DFT results

Al10MoNb (space group #148)
functional: PET-OMat-S (machine-learned potential)
mean atomic volume: 15.8 Å³/atom